When NaBiS2 (R-3m) is calculated with r²SCAN (remark: without LO-TO splitting), the top optical phonon is 335 cm-1.

When Cr7Al2 (P-3m1) is calculated with PET-OMat-S (machine-learned potential) (remark: without LO-TO splitting), the top optical phonon is 377 cm-1.

When AlIr2Ti (Fm-3m, No. 225) is calculated with HSE06 (remark: without LO-TO splitting), the top optical phonon is 318 cm-1.

We ran r²SCAN on MgRhZr2 (P4mm, No. 99) (uniaxial strain ∥ [110]: +1.5%, transverse dimensions constant) (remark: without LO-TO splitting) and found that its top optical phonon is 279 cm-1.

We ran r²SCAN on In2AlN3 (P-3m1) (at 9 GPa) (remark: without LO-TO splitting) and found that its top optical phonon is 665 cm-1.

We ran PBEsol on AuZn5 (P-62m) (remark: without LO-TO splitting) and found that its top optical phonon is 205 cm-1.

When L12-ordered CoPt3 ([110], [001] shear strain component = +2.4%) is calculated with PET-OMat-S (machine-learned potential) (remark: without LO-TO splitting), the top optical phonon is 192 cm-1.

We ran PET-OMat-S (machine-learned potential) on monoclinic copper germanium sulfide (Cc, No. 9) (+0.5% isotropic strain within the (010) plane) (remark: without LO-TO splitting) and found that its top optical phonon is 371 cm-1.